First-principles data

Within ωB97M-V/SMD//B3LYP-D4 with 12 explicit outer waters, the formation of neutral [Au(C3H4N2)(OH)] and H⁺ from the [Au(C3H4N2)(H2O)]⁺ cation in water (ligand, in any protonation state: pyrazole) (remark: this method missed its lab check; the method's mean absolute error on like measurements is 1.6 log units) is found to have a pK_a at 25 °C of 6.2 and a standard molar Gibbs energy of reaction at 25 °C of 35.1 kJ mol⁻¹.
Within ωB97M-V/SMD//B3LYP-D4 with no outer waters and a literature proton hydration energy, the aqueous protolytic equilibrium [Cr(C4H5O6)(H2O)4]²⁺ ⇄ [Cr(C4H4O6)(H2O)4]⁺ + H⁺ (ligand, in any protonation state: L-tartrate) (remark: this method missed its lab check; the method's mean absolute error on like measurements is 4.1 log units) is found to have a pK_a at 25 °C of -8.9 and a standard molar Gibbs energy of reaction at 25 °C of -50.6 kJ mol⁻¹.
the aqueous equilibrium [TeF(OH)3(H2O)] ⇌ [TeOF(OH)2]⁻ + H2O + H⁺ was studied in ωB97M-V/SMD//B3LYP-D4 with 12 explicit outer waters (remark: this method missed its lab check; the method's mean absolute error on like measurements is 1.6 log units; a species may have a lower form), where its pK_a at 25 °C equals 3.5 and its standard molar Gibbs energy of reaction at 25 °C equals 20.0 kJ mol⁻¹.
the aqueous equilibrium [Sn(C6H5N3)(H2O)3]²⁺ ⇌ [Sn(C6H5N3)(OH)(H2O)2]⁺ + H⁺ (ligand, in any protonation state: benzotriazole) was studied in ωB97M-V/C-PCM//B3LYP-D4 with no outer waters and a literature proton hydration energy (remark: the same calculation in ωB97M-V/SMD missed its lab check), where its pK_a at 25 °C equals -4.4.
Within r2SCAN-D4/SMD//B3LYP-D4 with 12 explicit outer waters, the formation of [TeO(HO2)(OH)2]⁻ from aqueous [Te(HO2)(OH)3(H2O)] with release of H2O and H⁺ (ligand, in any protonation state: peroxide) (remark: the same calculation in ωB97M-V/SMD missed its lab check; the method's mean absolute error on like measurements is 2.6 log units) is found to have a pK_a at 25 °C of 4.1.
Within r2SCAN-D4/SMD//B3LYP-D4 with no outer waters and a literature proton hydration energy, the formation of neutral [Pd(C2H3O2)(OH)(H2O)2] and H⁺ from the [Pd(C2H3O2)(H2O)3]⁺ cation in water (ligand, in any protonation state: acetate) (remark: the same calculation in ωB97M-V/SMD missed its lab check; the method's mean absolute error on like measurements is 4.0 log units) is found to have a pK_a at 25 °C of 2.1.
Within LC-ωPBE-D3(BJ)/SMD//B3LYP-D4 with no outer waters and a literature proton hydration energy, the formation of neutral [Pt(NO3)(OH)(H2O)2] and H⁺ from the [Pt(NO3)(H2O)3]⁺ cation in water (ligand, in any protonation state: nitrate) (remark: the same calculation in ωB97M-V/SMD missed its lab check; the method's mean absolute error on like measurements is 4.1 log units) is found to have a pK_a at 25 °C of 1.3.
the aqueous deprotonation reaction [BaF(H2O)7]⁺ → [BaF(OH)(H2O)4] + H⁺ + 2 H2O was studied in ωB97M-V/SMD//B3LYP-D4 with no outer waters and a literature proton hydration energy (remark: this method missed its lab check; the method's mean absolute error on like measurements is 4.1 log units), where its pK_a at 25 °C equals 16.3 and its standard molar Gibbs energy of reaction at 25 °C equals 93.0 kJ mol⁻¹.
the aqueous equilibrium [Au(C2HO4)(H2O)] ⇌ [Au(C2O4)(H2O)]⁻ + H⁺ (ligand, in any protonation state: oxalate) was studied in DLPNO-CCSD(T)/CBS//B3LYP-D4 plus ωB97M-V/SMD solvation with no outer waters and a literature proton hydration energy (remark: the same calculation in ωB97M-V/SMD missed its lab check; the method's mean absolute error on like measurements is 4.4 log units), where its pK_a at 25 °C equals 4.4.
Within PBE0-D3(BJ)/SMD//B3LYP-D4 with no outer waters and a literature proton hydration energy, the aqueous equilibrium [Cr(C6H5O2)(H2O)4]²⁺ ⇌ [Cr(C6H4O2)(H2O)4]⁺ + H⁺ (ligand, in any protonation state: catecholate) (remark: the same calculation in ωB97M-V/SMD missed its lab check; the method's mean absolute error on like measurements is 4.1 log units) is found to have a pK_a at 25 °C of -5.0.